* In3SnBi (C2/m), (100) surface, 11.4 Å film: PBEsol D(E) averaged from about 0.2 eV below to about 0.2 eV above EF 0.444 states/eV per atom
* ScHfAg, (001)-oriented film, ~12 Å slab cut parallel to {001} of the tetragonal parent structure, with Y occupying the outermost Sc sites: r2SCAN D(E) averaged from about 0.2 eV below to about 0.2 eV above EF 1.311 states/eV per atom
* VMo(001) (Fd-3m), slab thickness = 10.6 Å: PBEsol D(E) averaged from about 0.2 eV below to about 0.2 eV above EF 0.998 states/eV per atom, spin polarization near EF 19.03 %, largest local magnetic moment (spin contribution) 1.535 μB
* Pt3Sn(0001) (P63/mmc), slab thickness = 9.2 Å: HSE12s D(E) averaged from about 0.2 eV below to about 0.2 eV above EF 0.384 states/eV per atom